Computed values

a (102)-oriented SrRh2Sb2 surface (space group No. 129) was studied in r2SCAN+rVV10, where its work function equals 3.6 eV.

Within r²SCAN, a (001)-oriented LiPrSb surface (space group No. 129) is found to have a work function of 2.9 eV.

Within r²SCAN, a (100)-oriented Sc6Co2H surface (space group No. 14) (without spin polarization) is found to have a work function of 3.1 eV.

Within PBEsol, a (104)-oriented Ti5Nb3 surface (space group No. 123) is found to have a work function of 4.3 eV.

Within r²SCAN, a (10-1)-oriented NaBa3O2 surface (space group No. 11) is found to have a work function of 2.5 eV.

a (11-24)-oriented LaCuSi surface (space group No. 194) was studied in r²SCAN, where its work function equals 3.2 eV.

Within r²SCAN, a (130)-oriented SrPd4Si2 surface (space group No. 65) is found to have a work function of 3.8 eV.

Within r²SCAN, a (001)-oriented MoPt3 surface (space group No. 59) is found to have a work function of 5.3 eV.

Within r2SCAN+rVV10, a (11-1)-oriented CuS2Br6 surface (space group No. 2) is found to have a work function of 6.0 eV.

Within LDA, a (021)-oriented ScSe5 surface (space group No. 63) is found to have a work function of 5.2 eV.

a (12-38)-oriented Sc4Zn3Ga surface (space group No. 166) was studied in r²SCAN, where its work function equals 3.6 eV.

Within r²SCAN, a (151)-oriented TaNb2Mo2 surface (space group No. 63) is found to have a work function of 4.6 eV.

Within r²SCAN, a (301)-oriented Ta2Be surface (space group No. 140) is found to have a work function of 4.0 eV.

a (112)-oriented Nb2NiSi2 surface (space group No. 12) (without spin polarization) was studied in r²SCAN, where its work function equals 4.7 eV.

a (11-22)-oriented delta-AuSn surface (space group No. 194) was studied in r²SCAN, where its work function equals 4.4 eV.

Within r²SCAN, the (111) surface of VW2Mo2 (space group C2/m) is found to have a work function of 4.7 eV.

Within r²SCAN, a (0001)-oriented Nb3W2Mo4 surface (space group No. 164) is found to have a work function of 3.5 eV.

Within r2SCAN+rVV10, a (010)-oriented NbSe5 surface (space group No. 63) is found to have a work function of 4.4 eV.

The (31-1) surface of Hf2CuSi2 (space group C2/m) was studied in r²SCAN, where its work function equals 4.3 eV.

a (111)-oriented Ca2AgGa7 surface (space group No. 115) was studied in r²SCAN, where its work function equals 4.0 eV.

Within r²SCAN, a (011)-oriented Lu3Cu4Si4 surface (space group No. 71) is found to have a work function of 3.9 eV.

a (001)-oriented HfTiZnN surface (space group No. 63) was studied in r²SCAN, where its work function equals 3.8 eV.

Within r²SCAN, a (10-14)-oriented MoB3 surface (space group No. 166) is found to have a work function of 4.9 eV.

Within r²SCAN, a (100)-oriented BaAu3Cd2 surface (space group No. 62) is found to have a work function of 3.5 eV.

The (301) surface of Mn8Ir (space group I4/mmm) was studied in r²SCAN, where its work function equals 4.5 eV.

Within r²SCAN, a (111)-oriented TaWB surface (space group No. 63) is found to have a work function of 4.8 eV.

Within r²SCAN, a (100)-oriented Sc12Ni6Si surface (space group No. 204) is found to have a work function of 3.3 eV.

The (311) surface of PrPd2Sn4 (space group Cmcm) was studied in r2SCAN+rVV10, where its work function equals 4.2 eV.

a (10-1)-oriented LiCa3Ga3 surface (space group No. 12) was studied in r²SCAN, where its work function equals 2.6 eV.

a (100)-oriented Ca3ZnO surface (space group No. 140) was studied in r²SCAN, where its work function equals 2.6 eV.

a (201)-oriented Nb2CuSi2 surface (space group No. 127) was studied in r²SCAN, where its work function equals 4.6 eV.

Within r²SCAN, a (170)-oriented EuRhIn2 surface (space group No. 63) is found to have a work function of 3.2 eV.